Calculated properties

## NiCo2Ti3(PO4)6 [R3]
r²SCAN+U results
volume: 12 Å³ per atom